We ran the study of a defect (r2SCAN, against HSE06's band edges, with one trapped carrier's self-interaction removed) on substitutional beryllium on the aluminum site in orthorhombic ordered Sc₀.₂₅Al₀.₇₅N (Amm2) and found that its mid-gap defect formation energy in the most favourable chemical-potential limit is 1.77 eV.

When tetragonal CuAlGeTe₄ (I-4) is calculated with HSE06, the calculated E_gap is 0.78 eV.

We ran r2SCAN on orthorhombic Sr₃TiO₅ (Pmmn) and found that its cell volume per atom is 14.7 Å^3/atom.

We ran r2SCAN on hexagonal Sc₂AsSe(10-12) (P6₃/mmc) and found that its workfunction is 2.92 eV.

When BiGeTe3 (P-31m) is calculated with r2SCAN+rVV10, without spin-orbit coupling, averaged at 300 K, over all directions, the mean hole effective mass m_h* is 0.49 m0.

We ran r2SCAN on Li12Mo5O17 (P-1) and found that its bulk modulus B_0 is 107 GPa.

When V3GaC (Cmcm) is calculated with r2SCAN, the net magnetization is 0.00 Bohr magnetons per atom.

When tetragonal ZrNbNi₆ (P4/mmm) is calculated with r2SCAN, the cell volume per atom is 12.5 Å^3/atom.